First-principles data

## bare TiN(100), reaction [C4H9S]* + Ru(acac)2(CO)2 → [C4H9S]Ru(acac)2(CO)* + CO (Ru(acac)2(CO)2 = bis(acetylacetonato)dicarbonylruthenium) at a full inhibitor layer of butanethiol (bound by BuSH → C4H9S* + ½ H2; 5.6 per nm²), 1.78 nm² cell
rev-vdW-DF2//r²SCAN+rVV10 results
remark: not checked against measurements; from a constrained structure, not a true saddle; the reference layer relaxed to a lower form
transition-state energy referenced to the reactants at infinite separation: 6.73 eV
Ea from the adsorbed state: 7.13 eV

## non-crystalline SiO2 with 4.1 surface OH groups per square nanometer, reaction O-[C5H10F3Si]* + HfCl4 → O-HfCl3* + [C5H10F3Si]Cl at a full inhibitor layer of (dimethylamino)dimethyl(3,3,3-trifluoropropyl)silane (bound by SiMe2(C2H4CF3)(NMe2) + H* → SiC5H10F3* + C2H7N; 2.1 per nm²), less one molecule per cell,, 1.45 nm² cell
rev-vdW-DF2//r²SCAN+rVV10 results
remark: not checked against measurements; one patch of a glass that a learned potential made; the slab has a lower form
transition-state energy referenced to the reactants at infinite separation: 0.55 eV
Ea from the adsorbed state: 1.26 eV
reaction energy from the separated reactants to the adsorbed products: -0.57 eV
reaction energy between isolated reactants and isolated products: -0.07 eV

## F-terminated amorphous HfO2 (6.7 F nm⁻²), reaction MoCl5 → MoCl4* + Cl* at a full inhibitor layer of butanethiol (bound by BuSH + F* → C4H9S* + HF; 4.2 per nm²), less one molecule per cell,, 1.19 nm² cell
rev-vdW-DF2//r²SCAN+rVV10 results
remark: not checked against measurements; one patch of a glass that a learned potential made; the slab has a lower form
transition-state energy referenced to the reactants at infinite separation: 0.31 eV
Ea from the adsorbed state: 1.21 eV
ΔE‡ shift of the TS level by the inhibitor (inhibited − uninhibited, best site on each): 1.53 eV

## clean copper (111) surface, reaction [CH3O3S]* + Hf(NMe2)4 → NMe2* + [CH3O3S]Hf(NMe2)3* (Hf(NMe2)4 = tetrakis(dimethylamido)hafnium) at a full inhibitor layer of methanesulfonic acid (bound by MeSO3H → CH3SO3* + ½ H2; 5.4 per nm²), 1.48 nm² cell
optB88-vdW//r²SCAN+rVV10 results
remark: not checked against measurements; a lower path may exist; an inhibitor lifts off the surface, over an unknown barrier; from a constrained structure, not a true saddle; includes a rearrangement of the surface; other bonds change too; the reference layer relaxed to a lower form; the top may be a constrained point on the way into the layer
transition-state energy referenced to the reactants at infinite separation: -0.16 eV